{"compound": "hexagonal Ti6Ge2Si", "space_group": "P-62m", "method": "DFT-r2SCAN", "minimum titanium–silicon bond distance d_min [angstrom]": 2.48, "minimum titanium–germanium bond distance d_min [angstrom]": 2.61}
{"compound": "orthorhombic Pd3Nd2Ge5", "space_group": "Ibam", "method": "DFT-r2SCAN", "hyperbolic spectral bandwidth Δ(ħω) [eV]": 0.00, "average interband ε₂ between 800 and 2500 nm": 42}